Relaxed structures from a DFT study of interstitial Si at the Si core of the 90° Shockley partial in SiC (F-43m)

They can include metastable forms and reference structures, such as a clean host or a free molecule. Learned potentials proposed many of the starting structures, and made any amorphous part.

The defect in the dipole's cell (C288Si289, charge +2), relaxed in r2SCAN:
577
Lattice="15.0888 -15.1411 0.0158 16.9147 15.1411 -0.0209 0 0 12.3218" pbc="T T T"
Si 17.435 -12.279 0.017
C 12.051 -10.415 0.013
C 17.387 -10.395 0.013
Si 13.83 -9.778 0.012
Si 19.135 -9.736 0.014
C 8.443 -7.878 0.019
C 13.822 -7.882 0.008
C 19.134 -7.869 0.009
Si 15.605 -7.253 0.008
Si 20.904 -7.258 0.009
Si 10.239 -7.24 0.008
C 20.929 -5.388 0.008
Si 22.701 -4.79 0.024
Si 6.591 -4.706 0.011
Si 17.434 -4.734 0.002
C 22.754 -2.906 0.023
C 27.841 -2.922 0.008
C 6.504 -2.809 0.009
Si 2.858 -2.201 0.009
C 2.58 -0.312 0.01
C 27.264 2.156 0.006
C 5.846 2.252 0.019
C 11.077 2.34 -0.002
Si 29.036 2.828 -0.005
Si 7.55 2.915 0.029
Si 12.843 2.906 -0.003
C 18.157 4.733 -0.001
C 23.551 4.683 0.029
C 7.581 4.76 -0.001
C 12.868 4.762 0.004
Si 25.351 5.329 0.006
Si 9.346 5.375 0.002
Si 14.636 5.379 0.001
Si 19.954 5.353 0.004
C 9.338 7.226 0.004
C 14.635 7.252 0.006
C 19.966 7.252 0.003
Si 11.103 7.846 0.022
Si 16.401 7.886 0
Si 21.754 7.883 0.008
C 11.079 9.706 0.049
C 16.359 9.771 -0.004
C 21.726 9.788 -0.001
Si 12.825 10.351 0.006
Si 18.121 10.405 -0.007
C 18.021 12.294 -0.016
Si 14.464 12.904 -0.018
Si 8.295 -2.171 0.08
Si 5.96 0.362 0.076
Si 23.547 2.754 0.065
Si 24.523 -2.327 0.17
C 7.665 -0.359 0.495
C 25.056 -0.504 0.605
C 26.587 -0.497 1.317
C 13.044 -12.937 1.548
C 20.019 -10.359 1.546
C 11.13 -7.886 1.55
C 16.489 -7.883 1.548
C 21.775 -7.887 1.548
Si 12.929 -7.256 1.549
Si 18.258 -7.247 1.549
C 12.967 -5.351 1.544
C 18.293 -5.369 1.544
C 7.547 -5.298 1.55
Si 20.069 -4.755 1.547
Si 9.37 -4.683 1.537
Si 14.776 -4.732 1.542
C 20.153 -2.872 1.537
C 9.415 -2.754 1.517
C 14.885 -2.839 1.536
Si 11.321 -2.166 1.515
Si 16.706 -2.206 1.532
C 22.176 -0.385 1.487
C 11.657 -0.283 1.515
C 16.949 -0.32 1.514
Si 13.485 0.337 1.526
Si 18.775 0.31 1.492
Si 30.161 0.31 1.511
C 3.231 2.235 1.543
C 13.646 2.221 1.536
C 18.968 2.198 1.524
Si 20.802 2.803 1.531
Si 4.944 2.923 1.541
Si 15.436 2.851 1.535
C 15.496 4.735 1.54
C 20.849 4.709 1.542
C 26.243 4.666 1.54
C 10.211 4.762 1.548
Si 6.685 5.406 1.534
Si 11.988 5.372 1.548
Si 17.279 5.367 1.539
C 17.289 7.256 1.541
Si 13.746 7.869 1.548
Si 19.069 7.886 1.541
C 13.71 9.744 1.549
C 19.034 9.782 1.537
Si 15.458 10.392 1.537
Si 20.809 10.421 1.537
C 15.364 12.277 1.524
Si 17.099 12.928 1.523
C 16.878 14.821 1.517
Si 14.8 -12.295 1.553
C 14.733 -10.406 1.552
Si 11.128 -9.806 1.554
Si 16.496 -9.767 1.553
Si 23.546 -7.295 1.555
Si 7.543 -7.238 1.562
C 23.542 -5.451 1.561
Si 25.291 -4.841 1.626
C 3.8 -2.825 1.56
Si 21.928 -2.274 1.552
Si 26.963 -2.332 1.555
Si 5.564 -2.143 1.568
C 5.139 -0.263 1.594
Si 3.373 0.344 1.561
C 8.417 2.312 1.59
Si 26.266 2.725 1.553
Si 10.196 2.908 1.557
Si 22.656 5.325 1.568
C 11.984 7.232 1.559
C 22.667 7.252 1.551
C 25.262 -2.999 1.714
C 24.385 2.106 1.656
Si 23.923 0.23 1.868
Si 8.083 0.527 2.013
C 19.555 -0.338 3.05
C 29.271 -0.338 3.011
Si 21.348 0.266 3.016
Si 27.395 0.262 2.963
C 15.699 -12.925 3.095
Si 17.439 -12.277 3.101
C 12.047 -10.424 3.091
C 17.386 -10.397 3.096
Si 13.828 -9.783 3.09
Si 19.136 -9.749 3.097
C 8.442 -7.887 3.098
C 13.822 -7.887 3.087
C 19.128 -7.884 3.091
Si 15.606 -7.256 3.087
Si 20.891 -7.27 3.091
Si 10.239 -7.245 3.092
C 15.648 -5.367 3.081
C 20.904 -5.418 3.088
C 10.262 -5.317 3.086
Si 22.67 -4.846 3.094
Si 12.085 -4.712 3.083
Si 17.435 -4.735 3.082
Si 6.648 -4.647 3.093
C 22.678 -3.022 3.089
C 27.845 -2.906 3.103
C 12.167 -2.804 3.077
C 17.541 -2.849 3.073
C 6.645 -2.655 3.09
Si 2.846 -2.198 3.091
Si 14.034 -2.197 3.075
Si 19.333 -2.225 3.074
Si 8.607 -2.15 3.098
C 2.58 -0.306 3.101
C 14.292 -0.311 3.069
Si 0.789 0.324 3.081
Si 16.116 0.324 3.061
Si 10.913 0.361 3.085
Si 5.933 0.532 3.089
C 11.026 2.236 3.081
C 16.293 2.211 3.069
C 21.663 2.155 3.094
C 27.239 2.161 3.066
C 5.799 2.38 3.095
Si 18.097 2.841 3.068
Si 29.025 2.817 3.062
Si 12.809 2.861 3.08
Si 7.543 3.01 3.097
C 12.849 4.734 3.086
C 18.163 4.735 3.076
C 23.547 4.679 3.129
C 7.57 4.832 3.088
Si 25.352 5.322 3.088
Si 9.344 5.407 3.083
Si 14.625 5.365 3.081
Si 19.961 5.356 3.081
C 14.628 7.242 3.085
C 9.339 7.252 3.087
C 19.978 7.264 3.08
Si 11.109 7.849 3.104
Si 16.397 7.881 3.081
Si 21.771 7.901 3.086
C 11.09 9.697 3.13
C 16.356 9.768 3.077
C 21.761 9.831 3.077
Si 12.825 10.357 3.095
Si 18.118 10.403 3.074
C 18.014 12.293 3.066
Si 14.459 12.915 3.056
C 9.186 -0.316 3.171
Si 23.535 2.754 3.185
Si 24.358 -2.35 3.266
C 23.847 -0.516 3.729
C 22.31 -0.505 4.403
C 26.732 -0.383 4.549
Si 8.34 0.516 4.53
C 13.028 -12.939 4.626
Si 14.793 -12.298 4.632
C 14.728 -10.408 4.634
Si 11.148 -9.788 4.633
Si 16.493 -9.769 4.635
C 11.142 -7.882 4.628
C 16.486 -7.885 4.631
C 21.774 -7.868 4.639
Si 12.935 -7.254 4.626
Si 18.255 -7.25 4.631
Si 23.547 -7.278 4.644
Si 7.543 -7.242 4.639
C 12.975 -5.354 4.618
C 18.288 -5.375 4.625
C 23.545 -5.429 4.647
C 7.549 -5.303 4.635
Si 20.062 -4.768 4.627
Si 9.373 -4.694 4.643
Si 14.78 -4.732 4.619
C 20.14 -2.896 4.619
C 3.811 -2.818 4.622
C 14.892 -2.842 4.609
Si 21.91 -2.33 4.611
Si 26.958 -2.273 4.633
Si 11.329 -2.163 4.644
Si 16.708 -2.205 4.611
Si 5.582 -2.147 4.618
C 5.229 -0.256 4.628
C 11.674 -0.278 4.643
C 16.947 -0.319 4.6
Si 3.418 0.349 4.623
Si 13.495 0.337 4.625
Si 18.754 0.314 4.592
Si 30.136 0.308 4.573
C 3.242 2.237 4.628
C 13.657 2.222 4.614
C 18.956 2.204 4.612
C 8.432 2.335 4.614
Si 20.782 2.818 4.618
Si 26.336 2.803 4.638
Si 4.951 2.93 4.644
Si 10.218 2.93 4.612
Si 15.444 2.851 4.612
C 15.5 4.736 4.619
C 20.842 4.719 4.626
C 26.278 4.708 4.624
C 10.215 4.778 4.616
Si 22.649 5.336 4.649
Si 6.683 5.426 4.629
Si 11.993 5.379 4.628
Si 17.283 5.367 4.617
C 11.987 7.237 4.64
C 17.292 7.257 4.619
C 22.664 7.257 4.631
Si 13.75 7.869 4.628
Si 19.072 7.887 4.62
C 13.714 9.74 4.628
C 19.037 9.784 4.613
Si 15.459 10.395 4.616
Si 20.813 10.423 4.614
C 15.362 12.283 4.603
Si 17.098 12.93 4.603
C 16.865 14.822 4.587
C 20.021 -10.351 4.65
Si 25.301 -4.826 4.685
C 25.277 -2.977 4.74
C 9.418 -2.766 4.664
C 24.557 2.139 4.741
Si 24.987 0.256 4.954
C 7.754 -0.324 6.021
Si 21.522 0.258 6.044
C 12.214 -2.832 6.149
Si 8.319 -2.193 6.125
Si 19.344 -2.221 6.15
C 14.34 -0.317 6.139
C 19.644 -0.34 6.094
C 29.354 -0.341 6.13
Si 16.128 0.324 6.139
Si 27.561 0.262 6.085
C 21.695 2.156 6.136
C 11.099 2.362 6.148
C 18.028 12.3 6.144
Si 14.465 12.906 6.145
C 15.699 -12.926 6.172
Si 17.439 -12.278 6.178
C 12.051 -10.416 6.177
C 17.388 -10.394 6.177
Si 13.83 -9.778 6.175
Si 19.135 -9.731 6.179
C 8.444 -7.885 6.179
C 13.822 -7.883 6.17
C 19.134 -7.865 6.175
Si 10.245 -7.257 6.17
Si 15.606 -7.254 6.17
Si 20.903 -7.25 6.179
C 10.282 -5.35 6.16
C 15.646 -5.364 6.164
C 20.928 -5.382 6.175
Si 22.701 -4.787 6.187
Si 6.594 -4.71 6.172
Si 12.098 -4.728 6.16
Si 17.435 -4.733 6.164
C 22.754 -2.904 6.185
C 27.843 -2.919 6.169
C 6.516 -2.812 6.165
C 17.544 -2.845 6.154
Si 2.867 -2.199 6.168
Si 14.057 -2.2 6.151
C 2.617 -0.308 6.166
Si 0.797 0.323 6.153
Si 6.013 0.382 6.176
Si 10.997 0.514 6.197
C 16.294 2.213 6.152
C 27.264 2.156 6.169
C 5.864 2.27 6.166
Si 18.095 2.844 6.151
Si 23.546 2.753 6.226
Si 29.036 2.828 6.158
Si 12.855 2.912 6.154
Si 7.57 2.96 6.155
C 18.159 4.734 6.16
C 23.55 4.681 6.19
C 7.576 4.799 6.156
C 12.877 4.771 6.165
Si 25.351 5.325 6.167
Si 9.345 5.398 6.159
Si 14.642 5.385 6.162
Si 19.955 5.354 6.165
C 9.34 7.243 6.164
C 14.639 7.258 6.166
C 19.967 7.253 6.163
Si 11.106 7.856 6.182
Si 16.404 7.89 6.16
Si 21.755 7.883 6.168
C 11.081 9.713 6.209
C 16.363 9.776 6.157
C 21.728 9.788 6.157
Si 12.827 10.355 6.167
Si 18.125 10.409 6.154
Si 24.523 -2.325 6.331
C 25.055 -0.503 6.767
Si 8.887 0.509 7.182
C 26.586 -0.496 7.478
C 9.421 -2.778 7.612
C 22.174 -0.384 7.649
C 8.472 2.295 7.641
C 13.047 -12.936 7.71
Si 14.804 -12.295 7.715
C 14.734 -10.406 7.715
C 20.025 -10.363 7.709
Si 11.128 -9.807 7.719
Si 16.497 -9.768 7.716
C 11.13 -7.888 7.717
C 16.489 -7.883 7.712
C 21.778 -7.892 7.719
Si 12.93 -7.257 7.712
Si 23.546 -7.294 7.719
Si 7.543 -7.241 7.721
Si 18.257 -7.247 7.714
C 23.542 -5.45 7.724
C 12.97 -5.355 7.707
C 18.292 -5.368 7.707
C 7.55 -5.305 7.707
Si 20.068 -4.753 7.712
Si 9.373 -4.694 7.673
Si 14.777 -4.732 7.704
C 20.152 -2.871 7.701
C 3.815 -2.819 7.715
C 14.891 -2.84 7.697
Si 21.927 -2.274 7.715
Si 26.963 -2.331 7.716
Si 5.589 -2.157 7.717
Si 11.355 -2.16 7.662
Si 16.711 -2.203 7.693
C 5.261 -0.268 7.728
C 11.798 -0.291 7.669
C 16.966 -0.318 7.672
Si 3.431 0.344 7.706
Si 13.55 0.333 7.68
Si 18.783 0.311 7.652
Si 30.168 0.311 7.672
C 3.246 2.23 7.699
C 13.666 2.224 7.692
C 18.972 2.2 7.685
Si 26.266 2.725 7.715
Si 20.804 2.804 7.693
Si 4.957 2.92 7.689
Si 15.447 2.855 7.694
Si 10.225 2.957 7.684
C 15.503 4.739 7.701
C 20.85 4.71 7.703
C 26.243 4.666 7.703
C 10.225 4.795 7.702
Si 22.656 5.326 7.729
Si 6.692 5.397 7.697
Si 12 5.387 7.704
Si 17.284 5.37 7.7
C 11.99 7.243 7.718
C 17.293 7.26 7.702
C 22.667 7.251 7.711
Si 13.751 7.875 7.708
Si 19.072 7.889 7.701
C 13.713 9.749 7.71
C 19.038 9.786 7.697
Si 15.462 10.395 7.698
Si 20.815 10.424 7.696
C 15.369 12.281 7.685
Si 17.106 12.929 7.684
C 16.892 14.822 7.676
Si 25.291 -4.839 7.788
C 24.385 2.106 7.817
C 25.262 -2.999 7.876
Si 23.922 0.23 8.03
C 9.239 -0.333 8.776
Si 27.396 0.262 9.123
Si 15.605 -7.255 9.25
C 15.646 -5.365 9.245
C 10.256 -5.293 9.247
Si 12.085 -4.707 9.243
Si 17.433 -4.733 9.245
Si 6.653 -4.646 9.25
C 12.172 -2.805 9.236
C 17.54 -2.847 9.238
C 6.649 -2.658 9.238
Si 2.86 -2.202 9.25
Si 14.045 -2.191 9.234
Si 19.332 -2.223 9.237
Si 8.616 -2.133 9.173
C 14.346 -0.309 9.228
C 19.555 -0.336 9.215
C 29.272 -0.339 9.169
Si 0.81 0.324 9.235
Si 16.142 0.325 9.224
Si 21.348 0.268 9.179
Si 10.953 0.352 9.172
C 11.029 2.24 9.215
C 16.3 2.214 9.232
C 27.24 2.162 9.227
C 5.801 2.353 9.246
Si 18.101 2.843 9.23
Si 29.025 2.818 9.224
Si 7.564 2.908 9.198
Si 12.816 2.863 9.228
C 12.853 4.737 9.242
C 18.165 4.737 9.238
C 7.592 4.757 9.238
Si 25.352 5.325 9.25
Si 9.348 5.395 9.24
Si 14.629 5.367 9.241
Si 19.963 5.358 9.243
C 9.337 7.242 9.249
C 14.63 7.245 9.246
C 19.979 7.266 9.241
Si 16.399 7.883 9.241
Si 21.773 7.903 9.247
C 16.359 9.77 9.238
C 21.763 9.833 9.237
Si 18.121 10.405 9.235
C 18.023 12.296 9.226
Si 14.46 12.914 9.217
C 15.707 -12.926 9.254
Si 17.448 -12.283 9.26
C 12.047 -10.423 9.254
C 17.39 -10.402 9.257
Si 13.828 -9.782 9.253
Si 19.139 -9.755 9.257
C 8.442 -7.882 9.26
C 13.822 -7.886 9.251
C 19.13 -7.889 9.254
Si 20.894 -7.278 9.256
Si 10.235 -7.233 9.255
C 20.905 -5.423 9.252
Si 22.67 -4.849 9.257
C 22.677 -3.024 9.251
C 27.845 -2.907 9.263
C 2.623 -0.306 9.251
Si 5.897 0.501 9.287
C 21.663 2.156 9.256
Si 23.535 2.755 9.347
C 23.547 4.682 9.29
Si 11.108 7.845 9.264
C 11.089 9.694 9.291
Si 12.825 10.356 9.256
Si 24.358 -2.351 9.428
Si 8.06 0.443 9.808
C 23.847 -0.517 9.891
C 22.309 -0.505 10.565
C 26.732 -0.384 10.709
C 11.709 -0.279 10.744
Si 30.138 0.307 10.729
C 16.87 14.821 10.738
C 13.03 -12.94 10.785
Si 14.795 -12.299 10.791
C 14.729 -10.409 10.793
C 20.026 -10.367 10.808
Si 11.146 -9.783 10.795
Si 16.494 -9.771 10.794
C 11.139 -7.871 10.791
C 16.486 -7.887 10.791
C 21.781 -7.899 10.795
Si 18.254 -7.252 10.79
Si 23.547 -7.291 10.806
Si 7.545 -7.234 10.8
Si 12.934 -7.248 10.788
C 18.287 -5.376 10.786
C 23.544 -5.439 10.809
C 7.55 -5.29 10.796
C 12.971 -5.348 10.781
Si 20.062 -4.768 10.787
Si 25.3 -4.831 10.846
Si 14.777 -4.73 10.782
Si 9.361 -4.648 10.802
C 20.139 -2.896 10.781
C 3.812 -2.824 10.785
C 14.888 -2.838 10.776
C 9.392 -2.663 10.825
Si 21.91 -2.331 10.772
Si 26.957 -2.276 10.793
Si 5.585 -2.155 10.781
Si 16.707 -2.203 10.777
Si 11.33 -2.147 10.792
C 5.215 -0.275 10.831
C 16.948 -0.317 10.774
Si 3.41 0.338 10.811
Si 13.515 0.338 10.754
Si 18.754 0.316 10.76
C 3.245 2.228 10.792
C 8.46 2.214 10.809
C 13.651 2.224 10.773
C 18.956 2.205 10.775
Si 20.783 2.819 10.781
Si 26.337 2.805 10.799
Si 4.956 2.915 10.804
Si 10.23 2.913 10.76
Si 15.441 2.852 10.771
C 15.499 4.737 10.78
C 20.843 4.721 10.788
C 26.278 4.711 10.785
C 10.215 4.76 10.775
Si 22.65 5.339 10.811
Si 6.696 5.384 10.781
Si 11.993 5.372 10.786
Si 17.282 5.367 10.779
C 11.985 7.231 10.8
C 17.291 7.257 10.781
C 22.666 7.262 10.793
Si 13.749 7.866 10.788
Si 19.071 7.886 10.781
C 13.713 9.737 10.789
C 19.037 9.782 10.775
Si 15.458 10.393 10.777
Si 20.813 10.421 10.776
C 15.363 12.282 10.763
Si 17.099 12.928 10.762
C 25.277 -2.98 10.901
C 24.557 2.14 10.902
Si 24.988 0.256 11.114
Si 8.848 0.446 11.774
Si 21.521 0.258 12.207
Si 27.561 0.261 12.243
C 15.695 -12.927 12.332
C 15.646 -5.363 12.324
C 10.269 -5.316 12.323
Si 12.092 -4.715 12.322
C 12.194 -2.817 12.315
C 17.543 -2.846 12.317
Si 14.043 -2.198 12.315
Si 19.343 -2.222 12.311
C 14.299 -0.312 12.309
C 19.642 -0.34 12.259
C 29.354 -0.343 12.287
Si 0.78 0.321 12.313
Si 16.109 0.325 12.307
Si 11.024 0.494 12.281
C 16.284 2.212 12.315
C 21.695 2.157 12.297
Si 18.09 2.843 12.313
